{"compound": "AgCo2Y5", "space_group": "I4/mcm, No. 140", "method": "r2SCAN", "ρ_calc [g cm⁻³]": 5.79}
{"compound": "AgF5Pd", "space_group": "Immm, No. 71", "method": "r2SCAN", "ρ_calc [g cm⁻³]": 4.87}
{"compound": "GaPuRh", "space_group": "P-62m, No. 189", "method": "r2SCAN", "ρ_calc [g cm⁻³]": 12.1}
{"compound": "O18SrV13", "space_group": "P1, No. 1", "method": "r2SCAN+U", "ρ_calc [g cm⁻³]": 5.06}
{"compound": "AuBa3Bi3", "space_group": "Imm2, No. 44", "method": "r2SCAN+rVV10", "ρ_calc [g cm⁻³]": 7.71}
{"compound": "BaHfS4Sr", "space_group": "I4mm, No. 107", "method": "r2SCAN+rVV10", "ρ_calc [g cm⁻³]": 4.78}
{"compound": "SrNi2SnSb", "space_group": "P4/nmm", "method": "r2SCAN", "ρ_calc [g cm⁻³]": 7.23}
{"compound": "ErSb", "space_group": "Pm-3m, No. 221", "method": "r2SCAN+rVV10", "remark": "elastically unstable", "ρ_calc [g cm⁻³]": 9.18}
{"compound": "PtS2", "space_group": "R-3m", "method": "r2SCAN+rVV10", "remark": "elastically unstable", "ρ_calc [g cm⁻³]": 6.47, "observed": "PtS2 (P-3m1): density = 7.66 g/cm³ (298 K)"}
{"compound": "Au2B2SSe3", "space_group": "C2, No. 5", "method": "r2SCAN", "ρ_calc [g cm⁻³]": 7.84}
{"compound": "Al2GeSe4", "space_group": "Cccm, No. 66", "method": "r2SCAN", "ρ_calc [g cm⁻³]": 4.34}
{"compound": "AcB12H12", "space_group": "P31c, No. 159", "method": "r2SCAN", "ρ_calc [g cm⁻³]": 2.45}
{"compound": "InRhU", "space_group": "P-62m, No. 189", "method": "r2SCAN", "ρ_calc [g cm⁻³]": 11.8}
{"compound": "CaCoLa3", "space_group": "Pm-3m, No. 221", "method": "r2SCAN", "ρ_calc [g cm⁻³]": 4.91}
{"compound": "CrCu2O4", "space_group": "Fd-3m, No. 227", "method": "r2SCAN+U", "ρ_calc [g cm⁻³]": 5.75}
{"compound": "Ba8Sr3", "space_group": "C2/m", "method": "r2SCAN", "ρ_calc [g cm⁻³]": 3.19}